First-principles data

* Al2PbTe [I-42d]: HSE06+D3 volume per atom 29.6 Å³ per atom
* LiTa2Se4 [Pnnm]: r2SCAN+rVV10 volume per atom 20.0 Å³ per atom